We ran harmonic transition-state theory on rev-vdW-DF2 on the surface reaction MoH* + H* = Mo* + H2* on the (111) facet of Mo (remark: this method missed its lab check on barriers; a lower minimum lies just before the saddle; only an estimate, as no saddle converged) and found that its log10 of the site-normalized forward rate constant in s⁻¹ at unit coverages, 200 °C is 2.9, its log10 of the site-normalized forward rate constant in s⁻¹ at unit coverages, 300 °C is 4.9 and its log10 of the site-normalized forward rate constant in s⁻¹ at unit coverages, 400 °C is 6.3.
When CH2CO* dissociation into CH2* and CO* on Rh(111) is calculated with harmonic transition-state theory on optB88-vdW//rev-vdW-DF2 (remark: the same calculation in rev-vdW-DF2 missed its lab check on barriers), the log10 kf(200 °C) in s⁻¹ is 8.5, the log10 kf(300 °C) in s⁻¹ is 9.5, the log10 kf(400 °C) in s⁻¹ is 10.2, the log10 of the site-normalized backward rate constant in s⁻¹ at unit coverages, 300 °C is 1.8 and the log10 of the fraction of gas-phase collisions with the surface that lead to reaction at 300 °C is 0.0.
We ran harmonic transition-state theory on rev-vdW-DF2 on the reaction dmpd* + O* → CH3C(CH2)CHC(CH2)CH2* + OH* on Ru(10-15) (dmpd: 2,4-dimethylpentadienyl) (remark: this method missed its lab check on barriers) and found that its log10 of the site-normalized forward rate constant in s⁻¹ at unit coverages, 200 °C is -4.5, its log10 of the site-normalized forward rate constant in s⁻¹ at unit coverages, 300 °C is -1.5, its log10 of the site-normalized forward rate constant in s⁻¹ at unit coverages, 400 °C is 0.7 and its log10 of the site-normalized backward rate constant in s⁻¹ at unit coverages, 300 °C is 0.8.
When the surface reaction CCH2CH2CHCCH2CHC(ads) + O(ads) → CCH2CH2CCCH2CHC(ads) + OH(ads) on Ir(211) is calculated with harmonic transition-state theory on RPBE//rev-vdW-DF2, the log10 of the site-normalized forward rate constant in s⁻¹ at unit coverages, 200 °C is -1.7, the log10 of the site-normalized forward rate constant in s⁻¹ at unit coverages, 300 °C is 0.9, the log10 of the site-normalized forward rate constant in s⁻¹ at unit coverages, 400 °C is 2.7 and the log10 of the site-normalized backward rate constant in s⁻¹ at unit coverages, 300 °C is -4.4.
When the AlH(CH3)I* → AlHI* + CH3* step on the Al-terminated (110) facet of γ-TiAl is calculated with harmonic transition-state theory on optB88-vdW//rev-vdW-DF2 (remark: the same calculation in rev-vdW-DF2 missed its lab check on barriers), the log10 kf(200 °C) in s⁻¹ is 8.2, the log10 kf(300 °C) in s⁻¹ is 8.9, the log10 kf(400 °C) in s⁻¹ is 9.5, the log10 of the site-normalized backward rate constant in s⁻¹ at unit coverages, 300 °C is 11.4 and the log10 of the fraction of gas-phase collisions with the surface that lead to reaction at 300 °C is 0.0.
We ran harmonic transition-state theory on rev-vdW-DF2 on the reaction MoI2* → MoI* + I* on Si-terminated hexagonal MoSi2(10-11) (remark: this method missed its lab check on barriers; the surface itself rearranges) and found that its log10 kf(200 °C) in s⁻¹ is 9.6, its log10 kf(300 °C) in s⁻¹ is 10.1, its log10 kf(400 °C) in s⁻¹ is 10.4 and its log10 of the site-normalized backward rate constant in s⁻¹ at unit coverages, 300 °C is 8.3.
We ran harmonic transition-state theory on RPBE//rev-vdW-DF2 on the reaction Al(N(CH3)2)2Cl* → Al(N(CH3)2)2* + Cl* on Al/Co-terminated CoAl(110) (remark: the barrier may be far too high, as the path may not begin at the reactant's lowest pose) and found that its log10 kf(200 °C) in s⁻¹ is 11.0, its log10 kf(300 °C) in s⁻¹ is 11.5, its log10 kf(400 °C) in s⁻¹ is 11.9, its log10 of the site-normalized backward rate constant in s⁻¹ at unit coverages, 300 °C is 11.5 and its log10 of the fraction of gas-phase collisions with the surface that lead to reaction at 300 °C is -0.3.
We ran harmonic transition-state theory on r2SCAN+rVV10//rev-vdW-DF2 on WOBr* → WBr* + O* on W(110) (remark: the same calculation in rev-vdW-DF2 missed its lab check on barriers; further bonds break past the saddle) and found that its log10 kf(200 °C) in s⁻¹ is 2.0, its log10 kf(300 °C) in s⁻¹ is 3.9, its log10 kf(400 °C) in s⁻¹ is 5.1 and its log10 of the site-normalized backward rate constant in s⁻¹ at unit coverages, 300 °C is 3.5.
When the surface reaction CH3C(CH)N(ads) + O(ads) → CH3C(C)N(ads) + OH(ads) on Co(0001) is calculated with harmonic transition-state theory on rev-vdW-DF2 (remark: this method missed its lab check on barriers), the log10 of the site-normalized forward rate constant in s⁻¹ at unit coverages, 200 °C is 1.5, the log10 of the site-normalized forward rate constant in s⁻¹ at unit coverages, 300 °C is 3.5, the log10 of the site-normalized forward rate constant in s⁻¹ at unit coverages, 400 °C is 5.0 and the log10 of the site-normalized backward rate constant in s⁻¹ at unit coverages, 300 °C is 6.5.
When the elementary step Si3H8* → SiH3SiHSiH3* + H* on the Si termination of C54-TiSi2(111) at 8.8 nm⁻² Si precoverage (1.36 nm² surface supercell) is calculated with harmonic transition-state theory on RPBE//rev-vdW-DF2 (remark: the reactant is unbound in this method, so this means little), the log10 kf(200 °C) in s⁻¹ is 3.3, the log10 kf(300 °C) in s⁻¹ is 4.8 and the log10 kf(400 °C) in s⁻¹ is 5.9.
We ran harmonic transition-state theory on optB88-vdW//rev-vdW-DF2 on the reaction AlCpI2* → AlCpI* + I* on Al-terminated θ-CuAl2(001) (remark: the same calculation in rev-vdW-DF2 missed its lab check on barriers; an adsorbate has partly split) and found that its log10 kf(200 °C) in s⁻¹ is 10.2, its log10 kf(300 °C) in s⁻¹ is 10.5 and its log10 kf(400 °C) in s⁻¹ is 10.8.
When the decomposition of adsorbed Al(acac)I2 to adsorbed Al(acac)I plus one I adatom on the Al/Sc termination of Al3Sc(111) (acac: acetylacetonate) is calculated with harmonic transition-state theory on optB88-vdW//rev-vdW-DF2 (remark: the same calculation in rev-vdW-DF2 missed its lab check on barriers), the log10 kf(200 °C) in s⁻¹ is 10.9, the log10 kf(300 °C) in s⁻¹ is 11.2, the log10 kf(400 °C) in s⁻¹ is 11.4, the log10 of the site-normalized backward rate constant in s⁻¹ at unit coverages, 300 °C is 10.8 and the log10 of the fraction of gas-phase collisions with the surface that lead to reaction at 300 °C is 0.0.
When the surface step HCl* + O* → OH* + Cl* over Si-terminated Mo3Si(110) is calculated with harmonic transition-state theory on rev-vdW-DF2 (remark: this method missed its lab check on barriers; no saddle was found on the path), the log10 of the site-normalized forward rate constant in s⁻¹ at unit coverages, 200 °C is 13.0, the log10 of the site-normalized forward rate constant in s⁻¹ at unit coverages, 300 °C is 13.1, the log10 of the site-normalized forward rate constant in s⁻¹ at unit coverages, 400 °C is 13.1 and the log10 of the site-normalized backward rate constant in s⁻¹ at unit coverages, 300 °C is 6.0.
When CH3CHCH2(ads) → CH2CHCH2(ads) + H(ads) on Si-terminated NiSi2(111) is calculated with harmonic transition-state theory on rev-vdW-DF2 (remark: this method missed its lab check on barriers), the log10 kf(200 °C) in s⁻¹ is 5.6, the log10 kf(300 °C) in s⁻¹ is 7.0, the log10 kf(400 °C) in s⁻¹ is 8.0, the log10 of the site-normalized backward rate constant in s⁻¹ at unit coverages, 300 °C is 8.2 and the log10 of the fraction of gas-phase collisions with the surface that lead to reaction at 300 °C is -2.0.